First-principles data

formula  space group  case  functional  remark  result
gas-phase ion-pair formation e⁻ + OsMe4 → OsMe3⁺ + CH3⁻ + e⁻  -  -  B2GP-PLYP-D3(BJ)//ωB97X-D3(BJ)  not checked against measurements  minimum energy thermochemically required for the reaction at 0 K 10.17 eV
a free-standing (0001) film of 6 cation layers cut from layered hexagonal (P63/mmc) ZnO  -  indexed on a 3.4 × 3.4 × 4.4 Å cell, bare  HSE06 on r2SCAN+rVV10 geometries  not checked against measurements; the k-mesh can miss a band edge  electron affinity E_vac − E_C (bulk E_C, avg. of both faces) 3.66 eV
SiF4 on α-quartz SiO2(0001) with 9.7 geminal silanols per nm²  -  coverage 0.70 per nm², intact  r2SCAN+rVV10  this method missed its lab check  E_ads (negative for stable adsorption) -0.33 eV
amorphous phase of In-Ga-Zn-O with 1:1:4 cation stoichiometry  -  O atom (bonded to 1 In, 1 Ga and 2 Zn at 1.84 to 2.28 Å), defect-free, quenched sample 2  r²SCAN  such values missed their lab check; a learned potential made the glass  ¹⁷O NMR quadrupolar coupling parameter C_Q 2.92 MHz; asymmetry η_Q of the quadrupole coupling tensor 0.65
bare Cu(111) versus methylated amorphous SiO2 (a model of SiOCH), with 2.8 Si-CH3 and 1.4 OH per nm²  -  initial uptake of (ethylcyclopentadienyl)(pyrrolyl)ruthenium with no inhibitor, precursor at 10 Pa  transition-state theory on rev-vdW-DF2//r2SCAN+rVV10 (no better than guessing on published processes)  this method missed its lab check on sticking probabilities; first steps on ideal surfaces, not a film's selectivity; one patch of a glass that a learned potential made; the limits are for a further step that takes 1 s or no time; the slab may have a lower form; this approach missed its lab check on selectivity; uptake on Cu(111) may be too high  lower bound on the base-10 logarithm of the uptake rate on Cu(111) relative to SiOCH at 150 °C 3.6; lower bound on the base-10 logarithm of the uptake rate on Cu(111) relative to SiOCH at 250 °C 2.2; lower bound on the base-10 logarithm of the uptake rate on Cu(111) relative to SiOCH at 350 °C 1.4; log10(uptake rate on Cu(111) / uptake rate on SiOCH) at 150 °C, upper limit 12.8; log10(uptake rate on Cu(111) / uptake rate on SiOCH) at 250 °C, upper limit 4.7; log10(uptake rate on Cu(111) / uptake rate on SiOCH) at 350 °C, upper limit 3.4
Si dangling bond (backed by two Si and one O) with added F near the interface of La-doped HfO2/SiO2 on Si(001)  -  0.4 Å into the Si from interface 4, the lower (001) face of Si against SiO2  HSE  one site in one model; the site was built around H, so may be tight; a lower structure may be missing; not checked against measurements  passivation energy relative to F2 molecules (negative if exothermic) with the Fermi level at Si midgap -5.42 eV; energy of passivation by HF with elimination of 1/2 H2 (E_F midway between the Si VBM and CBM, negative if exothermic) -2.51 eV
D022 Al3Ti(112) / 4 atomic planes of hcp Ru(0001) / D022 Al3Ti(112) junction  -  listed from the bottom up, matched at 3:13:3 surface cells, strained by up to 2.6%, each crystal's close-packed rows turned from the last one's by 19° then 19°, the two leads twinned  LAK + Landauer transport  the same calculation in r2SCAN missed its lab check on sharp joins of pure metals; an idealized interface  area-specific resistance 2.76 fΩ m²; ⟨R⟩, average electron reflection probability 58.8 %; Landauer–Büttiker conductance per unit area 0.2129 ×10¹⁵ S/m²
B1 MgO  -  (111) film at +2% biaxial strain, space group R-3m  r2SCAN+rVV10  not checked against measurements  mean Mg–X distance (X = bonded atom) 2.117 Å; minimum Mg bond distance d_min 2.117 Å; effective co-ordination number of magnesium 6; maximum Mg displacement from the ideal position 0.00 Å; maximum O displacement from the ideal position 0.00 Å
anatase TiO2  I41/amd  Cu on Ti's site, charge +2, spin 5/2, about Cs symmetry, nucleus: Cu with 6 O at 1.93 to 2.01 Å, part of the defect and with the most spin  DD-PBE0 on HSE06 geometries  transition-metal guests' couplings missed their lab check; a lower, rearranged state exists; much of the isotropic part may be the PAW potential's error; the orbital term is left out, and may be large  Fermi contact contribution to the ⁶³Cu hyperfine coupling -129 MHz
gas-phase reaction Mg(acac)2 → Mg(acac) + acac  -  acac: acetylacetonato  a collision-limit estimate on ωB97M(2)//PBE0-D3(BJ)  not checked against measurements  upper-limit estimate of log10(k_∞ / s⁻¹) at T = 200 °C -35.8; upper-limit estimate of log10(k_∞ / s⁻¹) at T = 300 °C -25.8; upper-limit estimate of log10(k_∞ / s⁻¹) at T = 400 °C -18.8
gaseous FeCl(CO)2  -  name: dicarbonylchloroiron  CCSD(T)//ωB97X-D3(BJ)  not checked against measurements  vertical photodetachment energy of the anion 2.58 eV
polar orthorhombic (Pca21) HfO2 with Zr on 25% of the cation sites, with the dopants filling adjacent cation planes in turn, normal to the polar phase's c axis  -  stress-free, Hf24Zr8O64 cell, uniform polarization reversal through the tetragonal structure  LDA  not checked against measurements  ferroelectric switching energy barrier 66.7 meV per formula unit; reaction energy of polarization switching, E_final − E_initial, without dopant rearrangement 0.0 meV per formula unit; ½ΔP on switching, c-axis component 56.7 μC cm⁻²